Lu4Y2O9 (lutetium yttrium oxide) (R3, rhombohedral) was studied in MACE-MPA-0 (machine-learned potential), where its energy of formation equals -3.73 eV/atom.
Within PET-OMAD-S (machine-learned potential), ZrW3S8 (zirconium tungsten sulfide) (Pmm2, orthorhombic) (remark: doubtful: it includes the strain energy of another functional's geometry) is found to have an energy of formation of -0.97 eV/atom.
Within PET-OMAD-S (machine-learned potential), ordered In0.75Al0.25As (Cm, monoclinic) (46% unlike-species pairs, Cm ordering) is found to have an energy of formation of -0.25 eV/atom.
Within r²SCAN+rVV10, ordered Mg0.5Cd0.5GeO2 (Pm, monoclinic) (remark: doubtful: it includes the strain energy of another functional's geometry) is found to have an energy of formation of -1.59 eV/atom.
Within r2SCAN meta-GGA, KVAs (potassium vanadium arsenide) (P4/nmm, tetragonal) (remark: doubtful: it includes the strain energy of another functional's geometry) is found to have an energy of formation of -0.46 eV/atom.
Within MACE-MPA-0+D3(BJ) (machine-learned potential), Zn2SO4 (P2/c) is found to have an energy of formation of -1.31 eV/atom.
BaNi5Sb3 (barium nickel antimonide) (Cmcm, orthorhombic) was studied in DFT (PBE), where its energy of formation equals -0.37 eV/atom.
Within DFT (PBE), TaVO5 (tantalum vanadium oxide) (Pm, monoclinic) is found to have an energy of formation of -2.49 eV/atom.
Within DFT (PBEsol), sodium bifluoride (R-3m, rhombohedral) is found to have an energy of formation of -2.29 eV/atom. As measured, NaHF2 (R-3m) has a formation enthalpy of -216.6 kcal/mol, or -2.348 eV/atom (298 K).
Ta3CN2 (P63/mmc) was studied in DFT (PBEsol), where its energy of formation equals -0.86 eV/atom.
ordered W0.5Mo0.5PAs (Cm, monoclinic) was studied in PET-OMAD-S (machine-learned potential), where its energy of formation equals -0.33 eV/atom.
Within SCAN, SnReO5 (tin rhenium oxide) (Amm2, orthorhombic) (remark: doubtful: it includes the strain energy of another functional's geometry) is found to have an energy of formation of -1.50 eV/atom.
Eu2Cu2RuP4 (europium copper ruthenium phosphide) (Ibam, orthorhombic) was studied in PBE+U, where its energy of formation equals -0.73 eV/atom.
Within SevenNet-0 (machine-learned potential), Cd2SeTe (Pmn21) is found to have an energy of formation of -0.55 eV/atom.
Within MS2, Ta3Si5 (tantalum silicide) (P4/mmm, tetragonal) (remark: doubtful: it includes the strain energy of another functional's geometry) is found to have an energy of formation of 0.23 eV/atom.
Zr2Cd (I4/mmm) was studied in DFT (PBE), where its energy of formation equals -0.12 eV/atom.
Within DFT (PBE), ordered Si0.125Ge0.875 (P-43m, cubic) is found to have an energy of formation of 0.01 eV/atom.
ordered InSe0.25S0.75 (P1, triclinic) was studied in r²SCAN+D4 (remark: doubtful: it includes the strain energy of another functional's geometry), where its energy of formation equals -0.71 eV/atom.
Within optB88-vdW, 57R-silicon carbide (R3m, rhombohedral) (remark: doubtful: it includes the strain energy of another functional's geometry) is found to have an energy of formation of -0.28 eV/atom. In the lab, SiC (cubic, beta, F-43m) shows a formation enthalpy of -65.3 kJ/mol, or -0.338 eV/atom (298.15 K).
Within DFT (PBEsol), a 2D sheet of Ga2Se2Te is found to have an energy of formation of -0.32 eV/atom.
Within DFT (PBE), silica (Ima2, orthorhombic) (remark: doubtful: it includes the strain energy of another functional's geometry) is found to have an energy of formation of -2.76 eV/atom. As measured, SiO2 (phase not stated) has a formation enthalpy of -910.9 kJ/mol (298 K).
Within DFT-LDA, Al3P2As (Cm) is found to have an energy of formation of -0.58 eV/atom.
ordered Li3P0.5As0.5 (P4/mmm, tetragonal) was studied in DFT (PBEsol), where its energy of formation equals -0.45 eV/atom.
Al2GaNSb2 (P3m1, trigonal) was studied in PET-MAD-S 1.6 (machine-learned potential), where its energy of formation equals 0.00 eV/atom.
GeS4SbY (I-4m2, tetragonal) was studied in PET-OMAD-S (machine-learned potential), where its energy of formation equals -0.86 eV/atom.
TiNi6Al (P4/mmm) was studied in r2SCAN meta-GGA (remark: doubtful: it includes the strain energy of another functional's geometry), where its energy of formation equals -0.45 eV/atom.
Within optB86b-vdW, ordered BaSn0.5Ge0.5F6 (C2/m, monoclinic) (remark: doubtful: it includes the strain energy of another functional's geometry) is found to have an energy of formation of -3.21 eV/atom.
Within SevenNet-l3i5 (machine-learned potential), the Fe-Co-Pt compound FeCoPt (Imm2, orthorhombic) (remark: doubtful: it relaxed to a cell whose proportions differ from the given one's by over 8%) is found to have an energy of formation of -0.16 eV/atom.
Within DFT (PBEsol), the Fe-Mn compound Fe5Mn (P-3m1, trigonal) (remark: doubtful: it includes the strain energy of another functional's geometry) is found to have an energy of formation of 0.10 eV/atom.
PbSi2CGe2 (P3m1) was studied in revPBE, where its energy of formation equals 0.39 eV/atom.
Within DFT (PBEsol), hexagonal tungsten carbide (P-6m2, hexagonal) is found to have an energy of formation of -0.24 eV/atom. In experiments on WC (P-6m2), the formation enthalpy is -38.1 kJ/mol, or -0.197 eV/atom (hexagonal, 298 K, error above 10%).
Within DFT (PBEsol), ordered CsPbCl1.5Br1.5 (P-4m2, tetragonal) is found to have an energy of formation of -1.47 eV/atom.